Simulation summary

DFT (HSE06) predicts that cobalt(II) fluoride (CoF2) in I-42d, tetragonal (start: HSE06) has a band gap of the HSE06 run from which G0W0 starts of 4.76 eV. DFT (HSE06) predicts that AgCoF3 in R-3c, rhombohedral (start: HSE06) has a band gap of the HSE06 run from which G0W0 starts of 3.03 eV.